First-principles data

Crystal & System & Theory & Remark & ε(1+/2+) − E_v [eV] & Pressure coefficient of the energy separation from the VBM up to the (+2/+1) level [meV/GPa] & Pressure coefficient of the depth of the (+2/+1) charge transition level below the conduction band edge [meV/GPa] \\
\hline
m-HfO₂ & defect pair of a fluorine dopant on an oxygen site and a niobium dopant on a hafnium site, in its lowest form at each charge & HSE06 hybrid DFT & the pair may not be bound; its two charges lie on unlike sites or axes; not checked against measurements & 3.38 & 9 & -8 \\